First-principles data

1. α-cristobalite SiO2(101) with 4.9 single silanols per nm², band of the Si-O stretch of OH bonded to Si (mixed with the bend of OH bonded to Si; motion of the slab's own bonds; the higher in wavenumber of 2 such; 2 modes per cell) at the reacting site after the step O-H* + Hf(MeCp)2Me(OMe) → O-Hf(MeCp)2Me* + MeOH, 1.6 nm² cell: rev-vdW-DF2 (remark: such values missed their lab check in r2SCAN+rVV10; the product may have lower forms) intensity-weighted mean harmonic frequency 948 cm-1